| Formula | Symmetry | System | Theory | Remark | Work function Φ [eV] |
|---|---|---|---|---|---|
| Hf5Te4 (hafnium telluride) | I4/m | (110) face, 15.0 Å thick layer | rev-vdW-DF2 | - | 3.66 |
| Cu2MoBr6 (copper molybdenum bromide) | R-3 | nanosheet, 1-layer | r²SCAN+D3(BJ) | - | 5.99 |
| Fe3Al (triiron aluminide) | I4/mmm | (100) face, 8.0 Å thick layer | r²SCAN | - | 4.82 |
| Ca-Rh-Cu compound Ca3RhCu | Pmmn | (001) face, 6.5 Å thick layer | r²SCAN+SOC | - | 3.34 |
| Pt-Ag-Zn compound Pt2AgZn2 | P4/mbm | (100) face, 11.0 Å thick layer | rev-vdW-DF2 | - | 4.94 |
| Pt2Se4Te2Zr | Cm | nanosheet, 2-layer slab | LDA | doubtful | 5.05 |
| Mg4NbRh5 | P4/mmm | (101) surface, 12.2 Å film | HSE | - | 3.63 |
| Ru-Cu compound RuCu5 | C2/m | (100) face, 15.4 Å thick layer | r²SCAN | - | 4.74 |
| Mg-Tl compound Mg2Tl | P-62m | (10-10) face, 14.1 Å thick layer | HSEsol | doubtful | 3.91 |
| Zr-In compound Zr5In3 | Fmmm | (110) face, 10.2 Å thick layer | r²SCAN | - | 4.15 |
| Pt2NiAg | - | (11-20) film, about 8 Å thick | r²SCAN | - | 4.64 |
| Y-Pt-In compound Y2Pt2In3 | C2/m | (001) face, 20.3 Å thick layer | r²SCAN+SOC | - | 4.07 |